Formula	Space group	System	Method	Remark	Result
W2N3	Cm	Mn substituting for W (site 1 of 3), 1 in 12	HSE12s	-	N(E) within ~0.4 eV of E_F 0.145 states/eV per atom
6R-tantalum(IV) sulfide	-	germanium atom occupying a tantalum lattice site (site 2 of 2), 1-in-8 replacement	rev-vdW-DF2	-	N(E) within ~0.4 eV of E_F 0.425 states/eV per atom
orthorhombic GeSi₇C₇Sn	Pmm2	-	BLYP	-	N(E) within ~0.4 eV of E_F 0.084 states/eV per atom
Y7TaIr6Au2	I4/mmm	middle pair	MS-PBEl	-	N(E) within ~0.4 eV of E_F 0.579 states/eV per atom
rhombohedral La₃Pt₂	R3̄	-	HSE	-	N(E) within ~0.4 eV of E_F 0.782 states/eV per atom
Ni3Sn-type Ti₃In	-	-	optB88-vdW	-	N(E) within ~0.4 eV of E_F 1.308 states/eV per atom
tetragonal NiCu₄	I4/mmm	neutral antisite copper on the nickel sublattice, supercell size: 25 atoms	GGA-PBEsol	-	N(E) within ~0.4 eV of E_F 0.537 states/eV per atom
tetragonal CrPd₅Te	P4/mmm	-	r2SCAN+rVV10	not the ground state	N(E) within ~0.4 eV of E_F 0.763 states/eV per atom; spin polarization near the Fermi level 61.80 %; highest spin magnetic moment among all atomic sites 3.673 Bohr magnetons
rhombohedral LaRhSn₂	R3̄m	palladium atom occupying a rhodium lattice site, 1-in-8 replacement	r2SCAN+rVV10	-	N(E) within ~0.4 eV of E_F 0.470 states/eV per atom
cubic UNi₂In	Fm3̄m	-	GGA-PBEsol	-	N(E) within ~0.4 eV of E_F 1.629 states/eV per atom
tetragonal VCuGa₂	P4/mmm	neutral antisite vanadium on the copper sublattice, supercell size: 32 atoms	LDA	-	N(E) within ~0.4 eV of E_F 0.536 states/eV per atom
rhombohedral Zr₂TiMoC₄	R3m	boron atom occupying a carbon lattice site (next to 3 Mo and 3 Zr), 1-in-16 replacement	GGA-PBEsol	-	N(E) within ~0.4 eV of E_F 0.282 states/eV per atom
Sc2ZrGa9	P4/mmm	neutral C interstitial, 48-atom cell	r2SCAN+SOC	-	N(E) within ~0.4 eV of E_F 0.335 states/eV per atom
monoclinic Mn₃TeO₈	C2/m	nitrogen atom occupying an oxygen lattice site (site 1 of 3), x_N = 6.25%	r2SCAN+rVV10	not the ground state	N(E) within ~0.4 eV of E_F 0.137 states/eV per atom; spin polarization near the Fermi level 94.44 %; net spin magnetic moment per cell 21 Bohr magnetons; highest spin magnetic moment among all atomic sites 3.362 Bohr magnetons
rhombohedral SbAs₃Ag₄Se₈	R3̄m	-	GGA-PBEsol	-	N(E) within ~0.4 eV of E_F 0.191 states/eV per atom; max. Γ phonon freq. (computed cell) 187.3 1/cm
MgVRu2	P4/mmm	neutral Mg-on-V antisite, 32-atom cell	r2SCAN+rVV10	-	N(E) within ~0.4 eV of E_F 0.762 states/eV per atom
orthorhombic Hf₅TaRu₆	Immm	neutral antisite hafnium on the ruthenium sublattice (next to 6 Hf, 6 Ru and 2 Ta), supercell size: 24 atoms	r²SCAN	-	N(E) within ~0.4 eV of E_F 0.426 states/eV per atom
monoclinic Ta₂Mo₂SSe₇	Pm	bismuth atom occupying a selenium lattice site (site 4 of 7), 1-in-14 replacement	r²SCAN	-	N(E) within ~0.4 eV of E_F 0.474 states/eV per atom
monoclinic Ta₁₆Ru₂C₉	C2/m	closely spaced impurity pair	r2SCAN+SOC	-	N(E) within ~0.4 eV of E_F 0.393 states/eV per atom
cubic Ni₃In	Pm3̄m	manganese atom occupying a nickel lattice site, x_Mn = 16.7%	r²SCAN	-	N(E) within ~0.4 eV of E_F 0.557 states/eV per atom; spin polarization near the Fermi level -35.29 %; net spin magnetic moment per cell 5.551 Bohr magnetons; highest spin magnetic moment among all atomic sites 3.918 Bohr magnetons
tetragonal HfPt₉Sn₂	P4/mmm	copper atom occupying a platinum lattice site (site 3 of 4), 1-in-36 replacement	r2SCAN+SOC	-	N(E) within ~0.4 eV of E_F 0.265 states/eV per atom
tetragonal BaLa₃Ag₄	P4/mmm	neutral antisite lanthanum on the barium sublattice, supercell size: 32 atoms	HSE	-	N(E) within ~0.4 eV of E_F 0.746 states/eV per atom
trigonal Nb₂W₂S₇Te	P3m1	tantalum atom occupying a tungsten lattice site (site 2 of 2), 1-in-6 replacement	r2SCAN+D3(BJ)-ATM	-	N(E) within ~0.4 eV of E_F 0.492 states/eV per atom
hexagonal PtAu₃	P6̄m2	silver atom occupying a platinum lattice site, 1-in-9 replacement	GGA-PBEsol	doubtful	N(E) within ~0.4 eV of E_F 0.423 states/eV per atom